compound, space group, system, theory, remark, E_f [eV/atom], experiment
Ba1 Bi4 In1, "F-43m, no. 216", -, SCAN+rVV10, -, -0.3, -
Hf2 N2 Ti1, "C2/m, no. 12", -, PET-MAD-S 1.6 (machine-learned potential), -, -1.6, -
Cd5HgS2Se4, P1, -, PBEsol, -, -0.5, -
Nb1 Ni4 P2, "P4_2/mnm, no. 136", -, PBEsol, -, -0.7, -
N3 Y1 Zr2, "I4/mmm, no. 139", -, LDA, doubtful: it includes the strain energy of another functional's geometry, -2.2, -
MgTaN2, I41/amd, -, rev-vdW-DF2, doubtful: it includes the strain energy of another functional's geometry, -1.3, -
Ni2 Te1 Y2, "P-6m2, no. 187", -, r²SCAN, -, -0.9, -
Nb2 S7 Se3 Sn3, "Cm, no. 8", -, r2SCAN+D3(BJ), -, -0.7, -
Si3Ge2Sn, I-4m2, -, r²SCAN, -, 0.1, -
Pt1 S6 V2, "C2/m, no. 12", "sheet, 1 layer", rVV10, -, -0.7, -
rocksalt NpTe, -, -, r2SCAN-L, doubtful: it includes the strain energy of another functional's geometry, -1.0, -
NaLiTiF6, P312, -, MS0, -, -3.3, -
Br1 H1 S1 Tl2, "P2_1/m, no. 11", -, PBEsol, -, -0.5, -
Sc4ZrTi6Mn5P8, Cmm2, -, r2SCAN+rVV10, doubtful: it includes the strain energy of another functional's geometry, -1.1, -
Hf3 S3 Se2 Te1, "R3, no. 146", "sheet, 1 layer", rVV10, -, -1.3, -
Sr2HfTe4, Pbam, -, MACE-MPA-0 (machine-learned potential), -, -1.3, -
Ge1 Hf4 Si3 Ti2, "Amm2, no. 38", -, optB88-vdW, -, -0.7, -
Ni2 Ti3 W1, "P4/mmm, no. 123", -, PET-OMat-S (machine-learned potential), -, -0.3, -
Hf1 N2 Zr1, "Pmmn, no. 59", -, r²SCAN, -, -2.0, -
Ge1 Ti2, "P-62m, no. 189", -, OFR2, doubtful: it includes the strain energy of another functional's geometry, -0.6, -
Ge2 Mn1 Ni4 Si4, "C2, no. 5", -, MACE-MPA-0 (machine-learned potential), -, -0.2, -
Ag1 Ca4 Pd3 Zn2, "C2, no. 5", -, r²SCAN, -, -0.6, -
Al1 As1 Ga3 N2 P1, "Pm, no. 6", -, r²SCAN, -, -0.5, -
CaTlTeI, R3m, -, SCAN+rVV10, -, -1.3, -
S1 Sc2 Se2, "Immm, no. 71", -, PET-OMat-S (machine-learned potential), -, -1.7, -
chalcopyrite ZnSnAs2, -, -, PBEsol, -, -0.2, formation enthalpy = -58.6 kJ/mol
Al4 Ga1 N5, "I4/m, no. 87", -, PET-OMat-S (machine-learned potential), -, -1.0, -
Ru2 Si1 W1, "P4/mmm, no. 123", -, r²SCAN, -, -0.4, -
Be2 Cd1 S2 Se1, "Cc, no. 9", -, r²SCAN, -, -0.9, -
Cu1 Pd2 Sc3, "P4/mmm, no. 123", -, r²SCAN, -, -0.7, -
AlB2-type ScB2, -, -, SevenNet-0 (machine-learned potential), -, -0.9, formation enthalpy = -63.3 kcal/mol (298 K)
Rb1 Se2 Ti1, "C2/c, no. 15", -, PBEsol, -, -1.2, -